Simulation summary

Crystal & Symmetry & Theory & Calculated max. energy gap near E_F [eV] & Calculated E_LUMO − E_HOMO [eV] \\
\hline
MgCd2ZnO4 & P2/m & PBEsol & 0.363 & 0.363 \\